DFT results

We ran r2SCAN on a neutral bismuth antisite on the strontium site in BiAgCaSr in F4̄3m, cubic (32-atom cell) (remark: doubtful: the moment doesn't fit the electron count, so bands are partly filled on this k-mesh) and found that its total magnetic moment per cell is 0.630 Bohr magnetons and its maximum spin magnetic moment on a single atom is 0.159 Bohr magnetons.

We ran r2SCAN on a cobalt-on-copper substitution (next to 3 Au, 5 In and 6 Ni) in In₄Cu₂AuNi₅ in P3m1, trigonal (1 in 6) (remark: doubtful) and found that its total magnetic moment per cell is 2.544 Bohr magnetons.

We ran HSE06 on Pb substituting for Ag in AgMnSnSe4 in Imma (1 in 4) and found that its total magnetic moment per cell is 16 Bohr magnetons and its maximum spin magnetic moment on a single atom is 4.141 Bohr magnetons.

We ran r2SCAN on a chlorine-on-oxygen substitution in CrScSr₃O₆ in R3̄c, rhombohedral (1 in 24) (remark: not the ground state) and found that its total magnetic moment per cell is 11 Bohr magnetons and its maximum spin magnetic moment on a single atom is 2.480 Bohr magnetons.

We ran PBEsol on an iron-on-germanium substitution (site 1 of 2) in GeS₂ in Fdd2, orthorhombic (1 in 12) (remark: doubtful: it relaxed to a cell whose proportions differ from the given one's by over 8%) and found that its total magnetic moment per cell is 4 Bohr magnetons and its maximum spin magnetic moment on a single atom is 2.733 Bohr magnetons.

We ran r2SCAN+rVV10 on an indium-on-lead substitution in α-PbO₂ in Pbcn, orthorhombic (1 in 8) and found that its total magnetic moment per cell is 1.045 Bohr magnetons and its maximum spin magnetic moment on a single atom is 0.465 Bohr magnetons.

We ran r2SCAN+D3(BJ) on an antimony-on-cadmium substitution in ordered Mg₀.₅Cd₀.₂₅Zn₀.₂₅Se in P3m1, trigonal (1 in 4) (remark: doubtful: the moment doesn't fit the electron count, so bands are partly filled on this k-mesh) and found that its total magnetic moment per cell is 0.889 Bohr magnetons and its maximum spin magnetic moment on a single atom is 0.321 Bohr magnetons.

We ran HLE17 on a neutral potassium vacancy defect (site 3 of 3) in ordered Rb₀.₅K₁.₅AgSb in Pm, monoclinic (32-atom cell) (remark: doubtful) and found that its total magnetic moment per cell is 1 Bohr magnetons.

When the neutral sodium self-interstitial in Na₂Te₃Mo₃O₁₆ in C2, monoclinic (24-atom cell) is calculated with PBEsol (remark: doubtful: the cell isn't fully relaxed), the total magnetic moment per cell is 1 Bohr magnetons and the maximum spin magnetic moment on a single atom is 0.200 Bohr magnetons.

When W substituting for Ti (10-fold site) in Ti3Cu4 in I4/mmm (1 in 15) is calculated with r2SCAN (remark: doubtful), the total magnetic moment per cell is 1.106 Bohr magnetons.

When a potassium-on-barium substitution in ZrBa₆O₈ in I4/mmm, tetragonal (1 in 12) is calculated with PBEsol (remark: doubtful: the moment doesn't fit the electron count, so bands are partly filled on this k-mesh), the total magnetic moment per cell is 0.532 Bohr magnetons and the maximum spin magnetic moment on a single atom is 0.048 Bohr magnetons.

We ran optPBE-vdW on the neutral fluorine self-interstitial in AlSeO₄F in P1̄, triclinic (28-atom cell) and found that its total magnetic moment per cell is 1 Bohr magnetons and its maximum spin magnetic moment on a single atom is 0.527 Bohr magnetons.

When a neutral Si vacancy in ZrTi2SiO8 in Cmmm (48-atom cell) is calculated with PBEsol, the total magnetic moment per cell is 1.964 Bohr magnetons and the maximum spin magnetic moment on a single atom is 0.222 Bohr magnetons.

When a neutral thallium antisite on the silicon site in MnTl₂SiSe₄ in I4̄2m, tetragonal (32-atom cell) is calculated with LDA (remark: not the ground state), the total magnetic moment per cell is 19 Bohr magnetons and the maximum spin magnetic moment on a single atom is 4.535 Bohr magnetons.

We ran rVV10 on an antimony-on-tellurium substitution in ordered Ga₀.₅Al₀.₅Te₀.₅S₀.₅ in P3m1, trigonal (1 in 9) (remark: doubtful: the moment doesn't fit the electron count, so bands are partly filled on this k-mesh) and found that its total magnetic moment per cell is 0.555 Bohr magnetons and its maximum spin magnetic moment on a single atom is 0.079 Bohr magnetons.

We ran r2SCAN on a germanium-on-indium substitution (site 1 of 4) in Al₃In₄P₆As in R3m, rhombohedral (1 in 12) (remark: doubtful: the moment doesn't fit the electron count, so bands are partly filled on this k-mesh) and found that its total magnetic moment per cell is 0.875 Bohr magnetons and its maximum spin magnetic moment on a single atom is 0.126 Bohr magnetons.

We ran LDA on a neutral Cu interstitial in VSn3S6Se2 in Cm (24-atom cell) and found that its total magnetic moment per cell is 2.991 Bohr magnetons and its maximum spin magnetic moment on a single atom is 1.387 Bohr magnetons.

When a neutral titanium vacancy defect in RuTiO₃ in R3̄, rhombohedral (40-atom cell) is calculated with PBEsol, the total magnetic moment per cell is 2 Bohr magnetons and the maximum spin magnetic moment on a single atom is 0.692 Bohr magnetons.

When a neutral iron vacancy defect in FeMgPO₅ in P1, triclinic (32-atom cell) is calculated with r2SCAN-L, the total magnetic moment per cell is 4 Bohr magnetons and the maximum spin magnetic moment on a single atom is 3.046 Bohr magnetons.

When a tin-on-iridium substitution in IrPbKH₆ in P3m1, trigonal (12.5% Sn) is calculated with TASK, the total magnetic moment per cell is 1 Bohr magnetons and the maximum spin magnetic moment on a single atom is 0.212 Bohr magnetons.

We ran PBEsol+D3(BJ) on a neutral phosphorus vacancy defect in argyrodite Li₆PO₅Br (52-atom cell) and found that its total magnetic moment per cell is 5 Bohr magnetons and its maximum spin magnetic moment on a single atom is 1.132 Bohr magnetons.

When Si substituting for W in wolframite-type MgWO4 in P2/c (1 in 4) is calculated with PBEsol+SOC, the total magnetic moment per cell is 1.999 Bohr magnetons, the maximum spin magnetic moment on a single atom is 0.521 Bohr magnetons and the magnitude of the largest atomic orbital magnetic moment is 0.003 Bohr magnetons.

When a neutral nitrogen antisite on the carbon site (site 1 of 2) in ReK₃C₄N₄O₂ in P1̄, triclinic (28-atom cell) is calculated with AM05, the total magnetic moment per cell is 1 Bohr magnetons and the maximum spin magnetic moment on a single atom is 0.222 Bohr magnetons.

We ran PBEsol on a neutral calcium vacancy defect in MgCaRb₂Sb₂ in P4̄m2, tetragonal (24-atom cell) (remark: doubtful: the moment doesn't fit the electron count, so bands are partly filled on this k-mesh) and found that its total magnetic moment per cell is 1.038 Bohr magnetons and its maximum spin magnetic moment on a single atom is 0.134 Bohr magnetons.

When an indium-on-cadmium substitution (site 2 of 2) in Zn₃Cd₂Be₂S₇ in Cm, monoclinic (1 in 6) is calculated with r2SCAN, the total magnetic moment per cell is 1 Bohr magnetons and the maximum spin magnetic moment on a single atom is 0.246 Bohr magnetons.

When a lead-on-thallium substitution in TlNaRb₂F₆ in Fm3̄m, cubic (1 in 4) is calculated with TM, the total magnetic moment per cell is 1 Bohr magnetons and the maximum spin magnetic moment on a single atom is 0.338 Bohr magnetons.

When a mercury-on-aluminum substitution in titanite-type TaAlCaO₅ (1 in 4) is calculated with mBJ, the total magnetic moment per cell is 1 Bohr magnetons and the maximum spin magnetic moment on a single atom is 0.403 Bohr magnetons.

We ran r2SCAN+rVV10 on Sr substituting for Bi in rhombohedral BiFeO3 in R3c (1 in 8) and found that its total magnetic moment per cell is 1 Bohr magnetons and its maximum spin magnetic moment on a single atom is 3.881 Bohr magnetons.

We ran r2SCAN on Na substituting for Sr (site 2 of 2) in alpha-SrSiO3 in C2/c (1 in 6) and found that its total magnetic moment per cell is 1 Bohr magnetons and its maximum spin magnetic moment on a single atom is 0.106 Bohr magnetons.

We ran r2SCAN on a bismuth-on-tin substitution in SnCoNa₂O₄ in P2/m, monoclinic (1 in 4) and found that its total magnetic moment per cell is 13 Bohr magnetons and its maximum spin magnetic moment on a single atom is 2.695 Bohr magnetons.

We ran WC on a hafnium-on-copper substitution in roquesite (InCuS₂) (1 in 8) (remark: doubtful: the moment doesn't fit the electron count, so bands are partly filled on this k-mesh) and found that its total magnetic moment per cell is 0.779 Bohr magnetons and its maximum spin magnetic moment on a single atom is 0.316 Bohr magnetons.

When O substituting for F (next to 1 As) in CuAsF5 in C2/c (1 in 20) is calculated with r2SCAN+D3(BJ) (remark: not the ground state), the total magnetic moment per cell is 5 Bohr magnetons and the maximum spin magnetic moment on a single atom is 1.054 Bohr magnetons.